First-principles data

crystal & space group & case & theory & remark & result \\
\hline
Pt5NiGeSi2 & I-4m2 & (100) surface, 5.8 Å film & r²SCAN & doubtful: the cell's symmetry or starting geometry may have kept it from a lower structure & mean NN distance 2.381 Å; film thickness measured between the outermost atomic centers 4.480 Å; minimum distance between any two atoms 2.318 Å \\
SrYSb(001) surface & I4/mmm & d_slab = 8.6 Å & r²SCAN & - & mean NN distance 3.347 Å; film thickness measured between the outermost atomic centers 5.962 Å; minimum distance between any two atoms 3.267 Å \\
ZrMoSi & Pnma & (100) surface, 10.4 Å film & r²SCAN & - & mean NN distance 2.578 Å; film thickness measured between the outermost atomic centers 9.383 Å; minimum distance between any two atoms 2.421 Å \\
ScCuSe2(11-20) surface & P3m1 & d_slab = 3.9 Å & HSE & - & mean NN distance 2.449 Å; film thickness measured between the outermost atomic centers 2.508 Å; minimum distance between any two atoms 2.417 Å \\
Bi3SbTe6(010) surface & P21/m & d_slab = 6.5 Å & GGA-PBEsol & - & mean NN distance 2.934 Å; film thickness measured between the outermost atomic centers 4.832 Å; minimum distance between any two atoms 2.775 Å \\
NiSnSb(0001) surface & R-3m & d_slab = 7.0 Å & r²SCAN & - & mean NN distance 2.668 Å; film thickness measured between the outermost atomic centers 5.267 Å; minimum distance between any two atoms 2.602 Å \\
MnCo3Ga2(010) surface & Cmmm & d_slab = 11.9 Å & GGA-PBEsol & - & mean NN distance 2.403 Å; film thickness measured between the outermost atomic centers 10.01 Å; minimum distance between any two atoms 2.355 Å \\
Hf4CN3(110) surface & P4/mmm & d_slab = 6.8 Å & r²SCAN & - & mean NN distance 2.205 Å; film thickness measured between the outermost atomic centers 4.802 Å; minimum distance between any two atoms 2.130 Å \\
Co7Ge3(100) surface & C2/m & d_slab = 12.0 Å & GGA-PBEsol & - & mean NN distance 2.350 Å; film thickness measured between the outermost atomic centers 10.84 Å; minimum distance between any two atoms 2.308 Å \\
SrCaGe(10-10) surface & P-62m & d_slab = 6.9 Å & r²SCAN & - & mean NN distance 3.020 Å; film thickness measured between the outermost atomic centers 6.464 Å; minimum distance between any two atoms 2.929 Å \\
ZrMoWO8 & Cm & - & GGA-PBEsol & doubtful & mean NN distance 1.810 Å; c lattice constant 6.343 Å; average distance between W and its 4 nearest neighbours 1.803 Å \\
MoPt5(010) surface & Cmmm & d_slab = 11.8 Å & r²SCAN & - & mean NN distance 2.708 Å; film thickness measured between the outermost atomic centers 9.659 Å; minimum distance between any two atoms 2.686 Å \\
Ta4Pd(001) surface & Fmmm & d_slab = 11.1 Å & r²SCAN & - & mean NN distance 2.754 Å; film thickness measured between the outermost atomic centers 8.656 Å; minimum distance between any two atoms 2.744 Å \\
HgZn4Te5(010) surface & Imm2 & d_slab = 10.9 Å & HSE & - & mean NN distance 2.637 Å; film thickness measured between the outermost atomic centers 9.101 Å; minimum distance between any two atoms 2.594 Å \\
Sr2Ag2Ga(100) surface & C2/c & d_slab = 10.0 Å & r²SCAN & - & mean NN distance 2.909 Å; film thickness measured between the outermost atomic centers 8.321 Å; minimum distance between any two atoms 2.689 Å \\
hexagonal BaBr2(10-10) surface & - & d_slab = 14.6 Å & r²SCAN & - & mean NN distance 3.243 Å; film thickness measured between the outermost atomic centers 13.50 Å; minimum distance between any two atoms 3.128 Å \\
Tl2HgGeTe4(100) surface & I-42m & d_slab = 4.2 Å & HSE & - & mean NN distance 2.878 Å; film thickness measured between the outermost atomic centers 2.865 Å; minimum distance between any two atoms 2.607 Å \\
Au6Ag5Ge(010) surface & C2/m & d_slab = 13.0 Å & r²SCAN & - & mean NN distance 2.797 Å; film thickness measured between the outermost atomic centers 11.61 Å; minimum distance between any two atoms 2.615 Å \\
KO(110) surface & Cmce & d_slab = 9.6 Å & HSE & - & mean NN distance 2.037 Å; film thickness measured between the outermost atomic centers 8.146 Å; minimum distance between any two atoms 1.484 Å \\
Sc6As2S(110) surface & C2/m & d_slab = 14.1 Å & r²SCAN & - & mean NN distance 2.623 Å; film thickness measured between the outermost atomic centers 13.05 Å; minimum distance between any two atoms 2.475 Å \\
Fe5Si(11-20) surface & P-3m1 & d_slab = 3.9 Å & GGA-PBEsol & - & mean NN distance 2.357 Å; film thickness measured between the outermost atomic centers 1.959 Å; minimum distance between any two atoms 2.345 Å \\
ZrTi3N2 & Amm2 & (010) surface, 3.5 Å film & r²SCAN & - & mean NN distance 2.050 Å; film thickness measured between the outermost atomic centers 2.561 Å; minimum distance between any two atoms 2.009 Å \\
Ba2CaCu2ZnO6(101) surface & P4/mmm & d_slab = 7.3 Å & r²SCAN & - & mean NN distance 2.029 Å; film thickness measured between the outermost atomic centers 6.904 Å; minimum distance between any two atoms 1.790 Å \\
V5W4Ru(101) surface & P4/mmm & d_slab = 8.9 Å & r²SCAN & - & mean NN distance 2.550 Å; film thickness measured between the outermost atomic centers 7.983 Å; minimum distance between any two atoms 2.395 Å \\
TiCo6Sn6(10-11) surface & P6/mmm & d_slab = 12.0 Å & GGA-PBEsol & - & mean NN distance 2.543 Å; film thickness measured between the outermost atomic centers 11.06 Å; minimum distance between any two atoms 2.301 Å \\
WIr8(001) surface & I4/mmm & d_slab = 3.8 Å & r²SCAN & - & mean NN distance 2.556 Å; film thickness measured between the outermost atomic centers 1.755 Å; minimum distance between any two atoms 2.529 Å \\
beta′-TiCu4(100) surface & - & d_slab = 5.8 Å & r²SCAN & - & mean NN distance 2.461 Å; film thickness measured between the outermost atomic centers 4.838 Å; minimum distance between any two atoms 2.400 Å \\
V4GaGe(110) surface & P4/mmm & d_slab = 8.9 Å & r²SCAN & - & mean NN distance 2.526 Å; film thickness measured between the outermost atomic centers 7.308 Å; minimum distance between any two atoms 2.448 Å \\
Rb2NiBr5(100) surface & I4mm & d_slab = 14.9 Å & HSE & - & mean NN distance 2.684 Å; film thickness measured between the outermost atomic centers 14.50 Å; minimum distance between any two atoms 2.366 Å \\
BeZn2STe2(10-10) surface & P63mc & d_slab = 10.4 Å & HSE & - & mean NN distance 2.348 Å; film thickness measured between the outermost atomic centers 9.123 Å; minimum distance between any two atoms 1.949 Å \\
WMo2Se4Te2 & Cm & isolated sheet, number of layers: 2 & r2SCAN+D3(BJ) & - & mean NN distance 2.569 Å; vertical height h between the lowest and highest atoms 10.30 Å; average interlayer spacing 6.759 Å \\
Ta4WC5 & - & slab model of the (100) surface, parent-cubic {211} orientation, thickness of about 14 Å, with replacement of the outermost tantalum by hafnium & GGA-PBEsol & - & mean NN distance 2.137 Å; vertical height h between the lowest and highest atoms 12.43 Å; shortest interatomic distance between a substituted site and the remainder of the film 2.137 Å \\